DFT results

With revPBE, we obtain for LaFe₂Si₂ in I4/mmm a density of states within about 0.2 eV of the Fermi level of 0.698 states/eV per atom. With PBE, we obtain for ordered Ta₀.₂Nb₀.₈N in P6̄m2 (remark: doubtful) a density of states within about 0.2 eV of the Fermi level of 0.095 states/eV per atom. Calculations on Ti3Cu in Pm-3n with LAK (remark: doubtful: the average over energy may be far from the value at the Fermi level itself, and can even change the other way) yield a density of states within about 0.2 eV of the Fermi level of 1.168 states/eV per atom. Calculations on LiZnAuSn in F4̄3m (P = 3 GPa) with WC yield a density of states within about 0.2 eV of the Fermi level of 0.232 states/eV per atom and a mean Fermi velocity of 10.65 10⁵ m/s. With LDA, we obtain for fcc Cu (P = 3 GPa) a density of states within about 0.2 eV of the Fermi level of 0.285 states/eV per atom and a mean Fermi velocity of 11.15 10⁵ m/s. Calculations on TaPbSe2 in P-6m2 (-1% uniaxial strain along [11-20]) with PBEsol yield a density of states within about 0.2 eV of the Fermi level of 0.409 states/eV per atom, a mean Fermi velocity of 5.151 10⁵ m/s, an energy relative to the unstrained cell of 0.791 meV/atom and a uniaxial stress, positive in tension of -1.183 GPa. Calculations on HfMoP₂ in Imm2 ([001] axis strained uniaxially by -0.8%) with PBEsol yield a density of states within about 0.2 eV of the Fermi level of 0.193 states/eV per atom, a mean Fermi velocity of 3.019 10⁵ m/s, an energy relative to the unstrained cell of 0.578 meV/atom and a uniaxial stress, positive in tension of -1.529 GPa. Calculations on WC in P6₃mc with WC yield a density of states within about 0.2 eV of the Fermi level of 0.239 states/eV per atom and a mean Fermi velocity of 3.651 10⁵ m/s. Calculations on CoPt₃Al₆ in P3m1 ((0001) biaxial strain, ε = +2.4%) with PBE yield a density of states within about 0.2 eV of the Fermi level of 0.363 states/eV per atom, an energy relative to the unstrained cell of 14.71 meV/atom and a mean in-plane stress, positive in tension of 5.944 GPa. With SCAN, we obtain for NiAs-type CrSb ((101̄0) biaxial strain, ε = +2.4%) a density of states within about 0.2 eV of the Fermi level of 0.452 states/eV per atom, a mean Fermi velocity of 4.612 10⁵ m/s, a spin polarisation near the Fermi level of 68.76 % and a largest spin moment on one atom of 3.229 μB. Experimentally, unstrained CrSb (B8_1 (NiAs type), P63/mmc) has an ordered moment of 2.7 μB (for Cr, given as 2S, below Neel point, neutron diffraction). With r2SCAN, we obtain for MnZn in Pm3̄m (+2% equibiaxial strain in (110), other strain components zero) a density of states within about 0.2 eV of the Fermi level of 0.447 states/eV per atom, a mean Fermi velocity of 6.876 10⁵ m/s, a spin polarisation near the Fermi level of -39.00 % and a largest spin moment on one atom of 3.922 μB. When unstrained Mn0.50Zn0.50 (alloy, β1, CsCl type, Pm-3m) is measured, the ordered moment is 3.4 μB (for Mn, canted, total Mn moment, neutron diffraction). Calculations on Ca₃Y₃Sn₂ in Pmmm (with the lattice vectors of Ca₃La₃Sn₂) with rSCAN yield a density of states within about 0.2 eV of the Fermi level of 1.029 states/eV per atom. With PBE, we obtain for FeCoPt₂ in Fm3̄m (remark: not the ground state) a density of states within about 0.2 eV of the Fermi level of 1.319 states/eV per atom, a mean Fermi velocity of 2.657 10⁵ m/s, a spin polarisation near the Fermi level of -80.38 % and a largest spin moment on one atom of 2.988 μB. Calculations on LaNiAl2 in Cmmm (+0.75% biaxial strain in the (001) plane) with vdW-DF-cx yield a density of states within about 0.2 eV of the Fermi level of 0.789 states/eV per atom. Calculations on CoPt₂Al in P3m1 (P = 10 GPa) with r2SCAN yield a density of states within about 0.2 eV of the Fermi level of 0.538 states/eV per atom, a mean Fermi velocity of 4.858 10⁵ m/s, a spin polarisation near the Fermi level of -4.56 % and a largest spin moment on one atom of 1.550 μB. Calculations on ordered Zr₀.₅Ti₀.₅Si in Pmn2₁ ((001) biaxial strain, ε = -1%) with RPBE yield a density of states within about 0.2 eV of the Fermi level of 0.298 states/eV per atom.